First-principles data

[HSE06+D3(BJ)] CuF3 (C2/m), -2.4% biaxial strain in the (001) plane: V/N = 12 Å3/atom